Simulation summary

- CdSe (space group #216), shear plane (111), shear direction [11$\bar{2}$], remaining stresses zero: RPBE (remark: the same calculation in r2SCAN missed its lab check; another distortion may set in much earlier) ideal shear strength (first maximum of the true stress) 2.56 GPa
- GaN, Mn incorporated on the Ga sublattice adjacent to a H interstitial defect, charge +1, spin 2, about Cs symmetry, nucleus: Ga with 4 N at 1.94 to 1.97 Å, 3.34 Å from the atom with the most spin, mean of 2 alike: HSE06 hybrid DFT (remark: the isotropic part lacks core polarization) isotropic hf interaction constant a of ⁶⁹Ga 21.1 MHz, anisotropic part (A∥ − a$_{iso}$)/2 of the ⁶⁹Ga hyperfine interaction 1.19 MHz